Calculated properties

1. InGaZnO₄ (amorphous, low density, 5.53 g/cm³), In atom (bonded to 5 O; to 6 O without the defect; 2.55 Å from the defect) at interstitial H (charge +1; as a hydroxyl; nearest metals Zn at 2.3 Å, Zn at 2.4 Å, In at 2.5 Å, Ga at 2.7 Å and Ga at 3.4 Å): HSE06 on r²SCAN geometries (remark: such values missed their lab check, which had only other elements; a learned potential made the glass) C_Q(¹¹⁵In) 110 MHz
2. amorphous In-Ga-Zn oxide (In:Ga:Zn = 2:1:1), In atom (bonded to 6 O; 2.87 Å from the defect) at interstitial H (charge +1; as a hydroxyl; nearest metals In at 2.6 Å, Ga at 2.6 Å, In at 2.6 Å, Ga at 2.6 Å and In at 2.9 Å): HSE06 on r²SCAN geometries (remark: such values missed their lab check, which had only other elements; a learned potential made the glass; includes a lasting rearrangement of the glass) C_Q(¹¹⁵In) -163 MHz
3. amorphous In-Ga-Zn oxide (In:Ga:Zn = 4:1:1), In atom (bonded to 4 O at 1.99 to 2.06 Å), defect-free, quenched sample 2: LAK on r²SCAN geometries (remark: such values missed their lab check, which had only other elements; a learned potential made the glass) C_Q(¹¹⁵In) -128 MHz